Calculations on Pd13Si2 (131) (space group P-1) with r2SCAN meta-GGA yield a vacuum work function of 4.95 eV.